Simulation summary

Crystal & System & Theory & Remark & net growth per cycle of platinum at a deposition temperature of 100 °C [atoms/nm²] \\
\hline
thermal ALD, Pt(CH3)2(cod) → CH3CH2I → H2, Pt on Pt(111) & doses: 10 Pa for 2 s then 100 Pa for 10 s then 100 Pa for 10 s, with 5 s purges, cod: 1,5-cyclooctadiene & a mean-field microkinetic model on RPBE//rev-vdW-DF2 (worse than guessing on published processes) & this model missed its lab check; the precursor already loosens a ligand as it lands; the model has no sink for the precursor's carbon, so any that stays limits growth; no growth of Pt; that may be false, as this functional puts deposition too far uphill & 0.00 \\